First-principles data

Compound & System & Method & Remark & Thermodynamic charge-state transition energy (+2/+1) measured from the valence band top of amorphous InGaZn4O7 [eV] \\
\hline
interstitial In near the interface of amorphous Al2O3 on amorphous InGaZn4O7 & 4.6 Å into the amorphous Al2O3 from interface 1, bonded to 5 O at charge +3, bonded to 1 Al + 3 O at charge +1 & HISS & one site in one model; a metastable level in HSE06; not converged with the cell's size; the same calculation in HSE06 missed its lab check & 2.72 \\